DFT results

formula & system & functional & magnetic moment within the Cl's atomic spheres (at 8.78 fs) [μB] & magnetic moment within the Cl's atomic spheres (at 17.78 fs) [μB] & magnetic moment within the Cl's atomic spheres (at 26.78 fs) [μB] & magnetic moment within the Cl's atomic spheres (at 37.28 fs) [μB] & magnetic moment within the Cl's atomic spheres (at 46.28 fs) [μB] & magnetic moment within the Cl's atomic spheres (at 58.28 fs) [μB] \\
\hline
AlN(0001), with NH2 on three in four of the top Al atoms and NH3 on the rest, then modified (NH2 replaced by Cl: 1.0 per nm²) & recoil ejection of Cl from the surface, kick along the outward normal to the Cl atom, which has 1 Cl-Al bond to the surface and lies 0.22 Å below the highest atom, 1.00 nm² cell at 0 K, one trajectory after a recoil of 6.736 eV & r2SCAN molecular dynamics & 0.00 & 0.00 & 0.00 & 0.00 & 0.00 & 0.00 \\